| Compound | Space group | Method | Remark | Formation energy [eV per atom] |
|---|---|---|---|---|
| PdPt<sub>3</sub>Ag<sub>2</sub>Ga<sub>2</sub> | I4mm | SevenNet-l3i5 (machine-learned potential) | - | -0.42 |
| MgLaPd<sub>2</sub>Ga | I-4m2 | TM | - | -0.65 |
| CaYAg2Ga4 | Amm2 | r2SCAN+SOC | - | -0.48 |
| CsIrO2 | R-3m | r²SCAN | - | -0.94 |
| HfTi3Ga4Sb4 | I4mm | PET-MAD-S 1.6 (machine-learned potential) | - | -0.37 |
| K<sub>2</sub>Na<sub>2</sub>SeTe | P4mm | HSE | - | -1.15 |
| Na<sub>2</sub>AgAsSe<sub>4</sub> | I-4 | r2SCAN+D3(BJ) | - | -0.58 |
| La<sub>4</sub>Se<sub>3</sub>SF<sub>4</sub> | Fmm2 | r²SCAN | - | -3.35 |
| MgCoO<sub>2</sub> | P4/mmm | GGA-PBEsol | not the ground state | -1.65 |
| BaZnOS | P63mc | r²SCAN | - | -2.00 |
| ZnSiN2 | I-42d | HSE | - | -0.87 |
| BaPtCuZn | R3m | GGA-PBEsol | - | -0.43 |